DFT results

Calculations on the (110) surface of Au5Zn2Al2 (C2/m) (8.2 Å film) with DFT (PBEsol) yield a density of states N(E) averaged over approximately E_F ± 0.2 eV of 0.324 states/eV per atom.

With HSE06 hybrid DFT, we obtain for a (0001)-oriented surface of Nb2W5 (R-3m, rhombohedral) (19.3 Å slab) a density of states N(E) averaged over approximately E_F ± 0.2 eV of 0.514 states/eV per atom.

With BEEF-vdW, we obtain for a (010)-oriented surface of Y2Al (Pnma, orthorhombic) (7.6 Å slab) a density of states N(E) averaged over approximately E_F ± 0.2 eV of 1.313 states/eV per atom.

Calculations on the (10-10) surface of MgLaCu2 (P63/mmc) (7.9 Å film) with DFT (PBEsol) (remark: doubtful) yield a density of states N(E) averaged over approximately E_F ± 0.2 eV of 0.723 states/eV per atom.